{"formula": "V substituted at the Ru position in non-crystalline Ru₄₆W₂₈N₂₆", "case": "arithmetic mean over sites", "xc": "r2SCAN", "remark": "a learned potential made the glass", "QTAIM charge of V [e]": 1.23, "volume enclosed by the zero-flux surfaces around V [Å3]": 9.2, "magnetic moment per V atom [Bohr magnetons]": 0, "shortest V–X distance (X = any atom) [Å]": 1.93}
{"formula": "Ir", "sg": "No. 225", "case": "(111) cleavage through a layer of substitutional V on Ir sites, 1 V per 4 primitive in-plane unit cells (planar density 3.91 × 10¹⁴ cm⁻²), electrically neutral cell, cleaved between layers initially 2.22 Å apart, V on the relaxed fracture surface", "xc": "r2SCAN", "q_Bader(V) [e]": 1.32, "closest V-Ir contact [Å]": 2.614, "height h_V above the highest host surface atom [Å]": -0.04, "μ(V) [Bohr magnetons]": 0.81}